Simulation summary

tetragonal TaRuCo2 [P4/mmm] by DFT-PBE → volume per atom 13.0 A^3/atom
tetragonal Al2PAs [P-4m2], 22% unlike-species pairs, P-4m2 ordering by r²SCAN+D3(BJ) (remark: doubtful: it includes the strain energy of another functional's geometry) → E_form -0.66 eV atom⁻¹
tetragonal Cd2SSe [P-4m2] by GW (G₀W₀@PBE) → theoretical E_g 1.29 eV
orthorhombic NbWMo2S8 [Imm2], (010) plane strained biaxially by +1% by vdW-DF → theoretical E_g 0.00 eV
tetragonal Ag4AsI [I4/mmm], constrained to the Na4AsI lattice by WC → average DOS within approximately ±0.2 eV of the Fermi level 0.340 states/eV per atom
monoclinic Cs4ZnHgCl8 [Pm] by vdW-DF-cx → E_form -1.92 eV atom⁻¹
orthorhombic Hf3ZrO8 [Amm2] by LDA (VWN) → hole effective mass (harmonic mean over directions) 1.197 m0
ZnMn3S4 [P-3m1], at 1.5 GPa by DFT-PBE (remark: doubtful) → average DOS within approximately ±0.2 eV of the Fermi level 0.081 states/eV per atom, spin polarization P close to the Fermi level 14.97 %